Simulation summary

Task: estimate the r2SCAN meta-GGA result for ThCoNi4 in Amm2, orthorhombic.
Answer: volumetric mass density 10.52 g/cm3, cohesive energy 5.15 eV per atom and N(E_F) 0.733 per eV per atom

Q: What does r2SCAN meta-GGA give for YRh2Al3 in P6/mmm, hexagonal?
A: The volumetric mass density is 6.10 g/cm3, the energy above the convex hull of competing phases is 26 meV atom⁻¹, the cohesive energy is 5.26 eV per atom and the N(E_F) is 0.55 per eV per atom.

Task: estimate the r²SCAN+rVV10 result for V2Os in I4/mmm, tetragonal.
Answer: volumetric mass density 12.22 g/cm3, energy above the convex hull of competing phases 8 meV atom⁻¹, cohesive energy 6.57 eV per atom and N(E_F) 0.61 per eV per atom

Q: What does r2SCAN meta-GGA give for Y2Cu2Tl in Cmmm?
A: The volumetric mass density is 7.87 g/cm3, the energy above the convex hull of competing phases is -8 meV atom⁻¹, the cohesive energy is 3.99 eV per atom and the N(E_F) is 0.72 per eV per atom.

Task: estimate the DFT (PBEsol) result for Ti2CuBe3 in R-3m, rhombohedral.
Answer: volumetric mass density 4.55 g/cm3 and N(E_F) 0.52 per eV per atom

Q: What does r²SCAN+rVV10 give for AgCuSe (silver copper selenide) in Cmcm, orthorhombic?
A: The volumetric mass density is 7.17 g/cm3, the energy above the convex hull of competing phases is 61 meV atom⁻¹ and the cohesive energy is 3.42 eV per atom.
In the lab, AgCuSe (eucairite) shows a density of 7.7 g/cm³.

Task: estimate the r²SCAN+U result for MoP2O7 in Pa-3, cubic.
Answer: volumetric mass density 3.16 g/cm3

Task: estimate the r2SCAN meta-GGA result for Ta7Co3 in P6/mmm.
Answer: volumetric mass density 15.29 g/cm3, energy above the convex hull of competing phases 146 meV atom⁻¹, cohesive energy 7.00 eV per atom and N(E_F) 0.78 per eV per atom

Q: What does r²SCAN+D3 give for BiHgS2Cl in Pnma, orthorhombic?
A: The volumetric mass density is 7.05 g/cm3.

Q: What does DFT (PBE) give for FeRu in P63/mmc, hexagonal?
A: The volumetric mass density is 10.21 g/cm3, the energy above the convex hull of competing phases is 114 meV atom⁻¹, the cohesive energy is 5.72 eV per atom and the N(E_F) is 1.20 per eV per atom.

Q: What does r²SCAN+rVV10 give for BaV2Sb2 in I4/mmm, tetragonal?
A: The volumetric mass density is 5.83 g/cm3, the energy above the convex hull of competing phases is 139 meV atom⁻¹, the cohesive energy is 4.07 eV per atom and the N(E_F) is 0.44 per eV per atom.

Q: What does r²SCAN+U give for Cr3F7 in C2/m, monoclinic?
A: The volumetric mass density is 3.54 g/cm3.

Q: What does r2SCAN meta-GGA give for MnOsF6 in P-1, triclinic?
A: The volumetric mass density is 5.58 g/cm3, the energy above the convex hull of competing phases is 28 meV atom⁻¹ and the cohesive energy is 4.34 eV per atom.

Q: What does r²SCAN+rVV10 give for PdICl in Pc, monoclinic?
A: The volumetric mass density is 5.54 g/cm3.

Q: What does r2SCAN meta-GGA give for KCaSiB7 in Pmc21?
A: The volumetric mass density is 2.51 g/cm3, the cohesive energy is 5.33 eV per atom and the N(E_F) is 0.106 per eV per atom.

Q: What does r2SCAN meta-GGA give for Th2PuO6 in P-3m1, trigonal?
A: The volumetric mass density is 10.48 g/cm3, the energy above the convex hull of competing phases is 12 meV atom⁻¹ and the cohesive energy is 7.55 eV per atom.